DFT results

CuYCaAs₂ (P6₃mc, No. 186) by r²SCAN -> mean Bader basin volume (Ca) 14.0 Å³, mean Bader basin volume (Y) 15.5 Å³, mean Bader basin volume (Cu) 16.2 Å³, mean Bader basin volume (As) 32.0 Å³
AuZrHfN (Cmcm, No. 63) by r²SCAN -> mean Bader basin volume (Hf) 13.6 Å³, mean Bader basin volume (Zr) 13.8 Å³, mean Bader basin volume (Au) 23.5 Å³, mean Bader basin volume (N) 12.1 Å³
Ga₄Co₃ (C2/m, No. 12) by r²SCAN -> mean Bader basin volume (Co) 12.3 Å³, mean Bader basin volume (Ga) 13.8 Å³
Yb2Mn2O7 (Fd-3m) by r2SCAN+U -> mean Bader basin volume (Yb) 11.7 Å³, mean Bader basin volume (Mn) 6.8 Å³, mean Bader basin volume (O) 11.7 Å³
AgBSe₂ (P-1, No. 2) by r2SCAN+rVV10 -> mean Bader basin volume (Ag) 25.6 Å³, mean Bader basin volume (B) 7.7 Å³, mean Bader basin volume (Se) 32.9 Å³
C11H8IN3O2 (P-1) by r2SCAN+rVV10 -> mean Bader basin volume (C) 10.1 Å³, mean Bader basin volume (H) 5.2 Å³, mean Bader basin volume (O) 16.8 Å³, mean Bader basin volume (N) 16.4 Å³, mean Bader basin volume (I) 44.7 Å³
Ta3AlC2 (P63/mmc) by r²SCAN -> mean Bader basin volume (Ta) 13.7 Å³, mean Bader basin volume (Al) 16.3 Å³, mean Bader basin volume (C) 11.0 Å³
DyTb₂Rb₃O₆ (C2/m, No. 12) by r²SCAN -> mean Bader basin volume (Rb) 23.0 Å³, mean Bader basin volume (Tb) 14.4 Å³, mean Bader basin volume (Dy) 13.9 Å³, mean Bader basin volume (O) 15.8 Å³
La₂W₂O₁₃Te₂ (P-1, No. 2) by r²SCAN -> mean Bader basin volume (La) 17.9 Å³, mean Bader basin volume (W) 9.3 Å³, mean Bader basin volume (Te) 17.9 Å³, mean Bader basin volume (O) 14.1 Å³
MnZn₄Te₅ (I-4, No. 82) by r2SCAN+rVV10 -> mean Bader basin volume (Zn) 16.9 Å³, mean Bader basin volume (Mn) 17.1 Å³, mean Bader basin volume (Te) 40.5 Å³
PtNi₂CoSc₄ (R-3m, No. 166) by r²SCAN -> mean Bader basin volume (Sc) 10.6 Å³, mean Bader basin volume (Co) 20.7 Å³, mean Bader basin volume (Ni) 19.7 Å³, mean Bader basin volume (Pt) 27.3 Å³
FeY (R-3m, No. 166) by r2SCAN+rVV10 -> mean Bader basin volume (Y) 22.7 Å³, mean Bader basin volume (Fe) 23.4 Å³